Computed values

| crystal | symmetry | method | result |
|---|---|---|---|
| Al4Ti2Sc | I4/mmm | PBEsol | lowest optical phonon at the zone centre (negative if imaginary) 127.3 cm⁻¹; resistivity from phonons at 300 K (in the basal plane) 38.88 μΩ cm; resistivity from phonons at 300 K (along c) 22.65 μΩ cm; electron-phonon coupling constant λ 0.319; electrons' mean free path at 300 K 4.865 nm |
| GaIrTiMg | F-43m | PBEsol | bulk modulus 162 GPa |